Crystal	Case	Theory	Result
pre-reactive complex for the protonolysis reaction AlH(CH₃)₂ + HCOOH → Al(HCOO)(CH₃)₂ + H₂ in the gas phase	spin singlet	ωB97X-D3(BJ)	entropy at 298 K and 1 bar relative to the separated reactants -175.8 J/(mol K); total Hirshfeld charge on the first reactant's atoms -0.15 e
product adduct in the gas-phase ligand-exchange reaction of HfF₄ with AlH(CH₃)₂ to give HfHF₃ and Al(CH₃)₂F	spin singlet	ωB97X-D3(BJ)	entropy at 298 K and 1 bar relative to the separated reactants -157.0 J/(mol K); F-Al distance (additional bond between the two reactants) 1.85 Å; F-Al Mayer bond order (additional bond between the two reactants) 0.53; total Hirshfeld charge on the first reactant's atoms -0.03 e
pre-reactive complex for the protonolysis reaction SiHCl₃ + (CH₃)₂NNH₂ → SiCl₃NHN(CH₃)₂ + H₂ in the gas phase	spin singlet	ωB97X-D3(BJ)	entropy at 298 K and 1 bar relative to the separated reactants -178.6 J/(mol K); total Hirshfeld charge on the first reactant's atoms -0.24 e
product adduct in the gas-phase ligand-exchange reaction of MoO₂Br₂ with AlH₃ to give MoH(O)₂Br and AlH₂Br	spin singlet	ωB97X-D3(BJ)	entropy at 298 K and 1 bar relative to the separated reactants -148.2 J/(mol K); O-Al distance (additional bond between the two reactants) 1.81 Å; O-Al Mayer bond order (additional bond between the two reactants) 0.74; total Hirshfeld charge on the first reactant's atoms 0.00 e